DFT results

compound, space group, functional, mean phonon frequency [cm-1], Debye temperature of the mean phonon frequency [K], widest phonon gap [cm-1], zero point energy [meV/atom], isochoric specific heat at 298 K [J/(g K)]
Ca2Sc2Si2O, I4/mmm, r2SCAN, 233, 447, 28, 43.4, 0.641